Simulation summary

Formula, Space group, Method, Phonon-limited resistivity at 300 K along the best direction [μΩ cm], Ratio of the highest to the lowest resistivity by direction, Phonon-limited resistivity at 77 K by Ziman's formula [μΩ cm], Rise of the phonon-limited resistivity with temperature at 300 K [% per K], Drude lifetime of the electrons at 300 K [fs], Plasma energy in PBEsol [eV]
hexagonal AlY3, P63/mmc, PBEsol, 94.77, 1.19, 21.47, 0.35, 5.1, 2.99